hybrid DFT (HSE06) gives PbTi(BO3)2 (space group R-3, rhombohedral) a computed minimum vertical gap between the valence and conduction bands of 4.16 eV, a computed energy gap including spin-orbit interaction of 3.97 eV, a mass density of 5.40 g/cm^3 and a formation energy with respect to competing phases of 15 meV per atom.

hybrid DFT (HSE06) gives K3NaNi2Se4 (space group Pmm2) a computed minimum vertical gap between the valence and conduction bands of 2.44 eV.